r²SCAN+U+rVV10 run on Cs2NaWCl6 (space group Fm-3m, cubic) finished: Cs 5p orbital occupancy per atom = 6.0, barycentre of the filled part of the Cs 5p band referenced to the valence band edge Ev = -7.11 eV, W 5d orbital occupancy per atom = 4.4, barycentre of the filled part of the W 5d band referenced to the valence band edge Ev = -2.66 eV, Cl 3p orbital occupancy per atom = 5.6, barycentre of the filled part of the Cl 3p band referenced to the valence band edge Ev = -2.69 eV
r²SCAN run on MgIn2 (space group Cmcm, orthorhombic) finished: In 5s orbital occupancy per atom = 1.4, centre of gravity of the occupied In 5s states with respect to the Fermi energy = -4.92 eV, In 5p orbital occupancy per atom = 2.2, centre of gravity of the occupied In 5p states with respect to the Fermi energy = -3.30 eV
r²SCAN run on La6NiSn2 (space group Fm-3m, cubic) finished: La 5d orbital occupancy per atom = 2.3, centre of gravity of the occupied La 5d states with respect to the Fermi energy = -1.60 eV, La 4f orbital occupancy per atom = 0.2, centre of gravity of the occupied La 4f states with respect to the Fermi energy = -1.37 eV, Ni 3d orbital occupancy per atom = 8.7, centre of gravity of the occupied Ni 3d states with respect to the Fermi energy = -3.16 eV
r²SCAN run on Ag7Au5 (space group Pmm2, orthorhombic) finished: Ag 4d orbital occupancy per atom = 9.9, centre of gravity of the occupied Ag 4d states with respect to the Fermi energy = -4.71 eV, Au 5d orbital occupancy per atom = 9.8, centre of gravity of the occupied Au 5d states with respect to the Fermi energy = -4.32 eV
r²SCAN run on BaMgRhGa2 (space group P4/mmm, tetragonal) finished: Ba 5p orbital occupancy per atom = 5.9, centre of gravity of the occupied Ba 5p states with respect to the Fermi energy = -14.05 eV, Rh 4d orbital occupancy per atom = 8.5, centre of gravity of the occupied Rh 4d states with respect to the Fermi energy = -3.16 eV, Ga 4s orbital occupancy per atom = 1.4, centre of gravity of the occupied Ga 4s states with respect to the Fermi energy = -6.37 eV
r²SCAN run on La4Cu3Zn (space group Pmm2) finished: La 5d orbital occupancy per atom = 2.4, centre of gravity of the occupied La 5d states with respect to the Fermi energy = -1.45 eV, La 4f orbital occupancy per atom = 0.1, centre of gravity of the occupied La 4f states with respect to the Fermi energy = -1.32 eV, Cu 3d orbital occupancy per atom = 9.7, centre of gravity of the occupied Cu 3d states with respect to the Fermi energy = -3.18 eV
r²SCAN run on Cu2Ag5Au4 (space group P2/m, monoclinic) finished: Cu 3d orbital occupancy per atom = 9.8, centre of gravity of the occupied Cu 3d states with respect to the Fermi energy = -2.50 eV, Ag 4d orbital occupancy per atom = 9.9, centre of gravity of the occupied Ag 4d states with respect to the Fermi energy = -4.62 eV, Au 5d orbital occupancy per atom = 9.8, centre of gravity of the occupied Au 5d states with respect to the Fermi energy = -4.56 eV
r²SCAN run on TlPbO(AsO4) (space group C2/c, monoclinic) finished: Pb 6p orbital occupancy per atom = 0.8, barycentre of the filled part of the Pb 6p band referenced to the valence band edge Ev = -2.66 eV, As 4s orbital occupancy per atom = 0.6, barycentre of the filled part of the As 4s band referenced to the valence band edge Ev = -8.12 eV, As 4p orbital occupancy per atom = 1.2, barycentre of the filled part of the As 4p band referenced to the valence band edge Ev = -4.37 eV
r²SCAN run on Na2GeTeO6 (space group P-31c, trigonal) finished: Ge 4s orbital occupancy per atom = 0.6, barycentre of the filled part of the Ge 4s band referenced to the valence band edge Ev = -6.81 eV, Ge 4p orbital occupancy per atom = 0.9, barycentre of the filled part of the Ge 4p band referenced to the valence band edge Ev = -3.80 eV, Te 5s orbital occupancy per atom = 0.8, barycentre of the filled part of the Te 5s band referenced to the valence band edge Ev = -9.03 eV
r²SCAN run on LaHfFe10 (space group Pmmm, orthorhombic) finished: La 5d orbital occupancy per atom = 2.7, centre of gravity of the occupied La 5d states with respect to the Fermi energy = -2.36 eV, La 4f orbital occupancy per atom = 0.2, centre of gravity of the occupied La 4f states with respect to the Fermi energy = -1.56 eV, Hf 5d orbital occupancy per atom = 3.0, centre of gravity of the occupied Hf 5d states with respect to the Fermi energy = -2.46 eV
r²SCAN+U run on CsInNpCl6 (space group P312, trigonal) finished: Np 5f orbital occupancy per atom = 3.8, barycentre of the filled part of the Np 5f band referenced to the valence band edge Ev = -1.61 eV, Cl 3p orbital occupancy per atom = 5.4, barycentre of the filled part of the Cl 3p band referenced to the valence band edge Ev = -2.44 eV
r²SCAN+rVV10 run on BiCu2Se3 (space group C2/m, monoclinic) finished: Bi 6s orbital occupancy per atom = 1.9, centre of gravity of the occupied Bi 6s states with respect to the Fermi energy = -10.63 eV, Bi 6p orbital occupancy per atom = 2.4, Cu 3d orbital occupancy per atom = 9.7, centre of gravity of the occupied Cu 3d states with respect to the Fermi energy = -2.37 eV, Se 4p orbital occupancy per atom = 4.6
r²SCAN run on NbMnPt2 (space group P4/mmm, tetragonal) finished: Nb 4d orbital occupancy per atom = 4.2, centre of gravity of the occupied Nb 4d states with respect to the Fermi energy = -3.32 eV, Mn 3d orbital occupancy per atom = 5.7, centre of gravity of the occupied Mn 3d states with respect to the Fermi energy = -2.80 eV, Pt 5d orbital occupancy per atom = 8.9, centre of gravity of the occupied Pt 5d states with respect to the Fermi energy = -4.38 eV
r²SCAN+rVV10 run on C12H6O2Br4 (space group C2, monoclinic) finished: C 2p orbital occupancy per atom = 2.7, barycentre of the filled part of the C 2p band referenced to the valence band edge Ev = -5.47 eV, H 1s orbital occupancy per atom = 0.6, barycentre of the filled part of the H 1s band referenced to the valence band edge Ev = -6.85 eV, O 2p orbital occupancy per atom = 4.6, barycentre of the filled part of the O 2p band referenced to the valence band edge Ev = -5.89 eV
r²SCAN run on CsAcF4 (space group P4/mmm, tetragonal) finished: Cs 5p orbital occupancy per atom = 5.9, barycentre of the filled part of the Cs 5p band referenced to the valence band edge Ev = -4.35 eV, Ac 6d orbital occupancy per atom = 0.8, barycentre of the filled part of the Ac 6d band referenced to the valence band edge Ev = -1.50 eV, Ac 5f orbital occupancy per atom = 0.4, barycentre of the filled part of the Ac 5f band referenced to the valence band edge Ev = -0.91 eV
r²SCAN run on MgZrTa (space group Cmme, orthorhombic) finished: Zr 4d orbital occupancy per atom = 3.3, centre of gravity of the occupied Zr 4d states with respect to the Fermi energy = -1.41 eV, Ta 5d orbital occupancy per atom = 4.0, centre of gravity of the occupied Ta 5d states with respect to the Fermi energy = -1.66 eV
r²SCAN run on La2Pt6ZnP (space group Pmmn, orthorhombic) finished: La 5d orbital occupancy per atom = 2.0, centre of gravity of the occupied La 5d states with respect to the Fermi energy = -3.41 eV, La 4f orbital occupancy per atom = 0.2, centre of gravity of the occupied La 4f states with respect to the Fermi energy = -2.70 eV, Pt 5d orbital occupancy per atom = 9.0, centre of gravity of the occupied Pt 5d states with respect to the Fermi energy = -3.59 eV
r²SCAN run on Ca2Ag4In3 (space group P-3m1) finished: Ag 4d orbital occupancy per atom = 9.8, centre of gravity of the occupied Ag 4d states with respect to the Fermi energy = -5.09 eV, In 5s orbital occupancy per atom = 1.4, centre of gravity of the occupied In 5s states with respect to the Fermi energy = -5.53 eV, In 5p orbital occupancy per atom = 2.7, centre of gravity of the occupied In 5p states with respect to the Fermi energy = -2.49 eV
r²SCAN run on Pt12Zn3Ge (space group P4/mmm, tetragonal) finished: Ge 4p orbital occupancy per atom = 2.6, centre of gravity of the occupied Ge 4p states with respect to the Fermi energy = -5.36 eV
r²SCAN+U run on LiTl2MoF6 (space group Fm-3m) finished: Tl 6s orbital occupancy per atom = 1.9, barycentre of the filled part of the Tl 6s band referenced to the valence band edge Ev = -2.80 eV, Tl 6p orbital occupancy per atom = 0.4, barycentre of the filled part of the Tl 6p band referenced to the valence band edge Ev = -4.33 eV, Mo 4d orbital occupancy per atom = 3.9, barycentre of the filled part of the Mo 4d band referenced to the valence band edge Ev = -2.43 eV
r²SCAN+rVV10 run on C22H34O4 (space group P-1) finished: C 2p orbital occupancy per atom = 2.9, barycentre of the filled part of the C 2p band referenced to the valence band edge Ev = -4.58 eV, H 1s orbital occupancy per atom = 0.7, barycentre of the filled part of the H 1s band referenced to the valence band edge Ev = -5.07 eV, O 2p orbital occupancy per atom = 4.6, barycentre of the filled part of the O 2p band referenced to the valence band edge Ev = -3.43 eV
r²SCAN run on LaNiScS3 (space group P2_1/m, monoclinic) finished: S 3p orbital occupancy per atom = 4.7, centre of gravity of the occupied S 3p states with respect to the Fermi energy = -4.59 eV
r²SCAN run on Mg3WIr4 (space group P4/mmm) finished: W 5d orbital occupancy per atom = 4.8, centre of gravity of the occupied W 5d states with respect to the Fermi energy = -4.58 eV, Ir 5d orbital occupancy per atom = 8.3, centre of gravity of the occupied Ir 5d states with respect to the Fermi energy = -3.52 eV
r²SCAN run on K5BiO5 (space group C2, monoclinic) finished: O 2p orbital occupancy per atom = 5.1, barycentre of the filled part of the O 2p band referenced to the valence band edge Ev = -1.01 eV